MgHg3SSe3 (P3m1, #156) was studied in SG4, where its enthalpy of formation equals -0.40 eV/atom.
lead telluride (P6_3/mmc, #194) (-2% uniaxial strain along [0001]) was studied in DFT-HSE06, where its computed direct gap Eg,dir equals 0.369 eV, its median optical excitation energy equals 2.984 eV, its strain energy per atom equals 2.195 meV/atom and its stress along the uniaxial loading direction (positive for tension) equals -1.004 GPa. Experimentally, unstrained PbTe (rocksalt, Fm-3m) has a smallest direct gap of 0.32 eV (300 K, direct).
MnPtCu2 (P4/mmm, #123) (at 5 GPa) was studied in HISS, where its computed Eg equals 0.00 eV.
Sn5Se6 (R-3m, #166) was studied in rev-vdW-DF2, where its V/N equals 26.9 Å3/atom.
W2MoSe4Te2 (P3m1, #156) (+1.5% biaxial strain in the (0001) plane, other dimensions held) was studied in HSE06+D3, where its mean nearest-neighbour distance equals 2.586 Å, its minimum first-shell distance around Mo equals 2.679 Å and its maximum first-shell Mo–neighbour separation r_max equals 2.679 Å.
Within DFT-PBEsol, CuMnS2 (P6_3/mmc, #194) (on the lattice of CuCoS2) is found to have a mean nearest-neighbour distance of 2.113 Å and a mean bond length between the Mn site and its 6 nearest neighbours of 2.258 Å.
Mo2WNi3AlGe2 (Pm, #6) was studied in SevenNet-0 (machine-learned potential) (remark: doubtful: it relaxed to a cell whose proportions differ from the given one's by over 8%; without LO-TO splitting), where its highest Γ-point phonon frequency equals 370 cm⁻¹.
Within MACE-MPA-0 (machine-learned potential), FeNi6Zn (P4/mmm, #123) is found to have a single-crystal elastic constant C44 of 121.3 GPa, a Hill-averaged Poisson ratio of 0.298, a longitudinal wave velocity of the polycrystalline aggregate of 5.862 km/s, a transverse wave speed cT in a polycrystalline solid of 3.143 km/s and a ΘD (elastic) of 465.8 K.
Within r2SCAN+D3(BJ), C2H4S2 (Pna2_1, #33) (+0.75% shear strain between [010] and [100]) (remark: doubtful: the cell may not be fully relaxed) is found to have a strain energy per atom of 0.002 meV/atom.
C14H24N2NiO15P4 (C2/c, #15) (at 0.5 GPa) was studied in r2SCAN+rVV10, where its maximum first-shell N–neighbour separation r_max equals 1.347 Å and its relative change in volume ΔV/V0 equals -2.187 %.
ErNiSb (F-43m) (on the lattice of ErNiBi) was studied in DFT-PBEsol, where its density of states within about 0.2 eV of the Fermi energy equals 2.710 states/eV per atom, its ⟨vF⟩ equals 0.554 10⁵ m/s, its spin polarization near the Fermi level equals -91.78 %, its shear modulus (VRH average) equals 42.91 GPa, its polycrystalline Young's modulus (Hill) equals 106.3 GPa and its single-crystal elastic constant C11 equals 145.3 GPa.
Within BLYP+D3, KBaI2Br (Pmmm, #47) (at 1.5 GPa, started as P21/m) is found to have a computed Eg of 2.34 eV.
Within HSE06+D3(BJ), C34H42N6NiS4 (P-1, #2) is found to have a computed Eg of 1.29 eV.
Within BEEF-vdW, Fe3Al5 (Cmmm, #65) (remark: doubtful) is found to have a density of states within about 0.4 eV of the Fermi energy of 0.567 states/eV per atom, a spin polarization near the Fermi level of -20.44 % and a largest single-site spin moment (m_max) of 0.892 μB.
Within DFT-r2SCAN, ZrW2NbC4 (C2/m, #12) is found to have a lattice parameter a of 10.43 Å, a unit cell dimension b of 3.149 Å, a unit cell dimension c of 5.528 Å, a volumetric mass density of 11.12 g/cm3, a mean nearest-neighbour distance of 2.179 Å and an angle between the a and c axes of the conventional cell of 99.48 °.
PtNi2In (I-4m2, #119) was studied in r2SCAN+rVV10, where its density of states within about 0.2 eV of the Fermi energy equals 1.262 states/eV per atom and its ⟨vF⟩ equals 2.387 10⁵ m/s.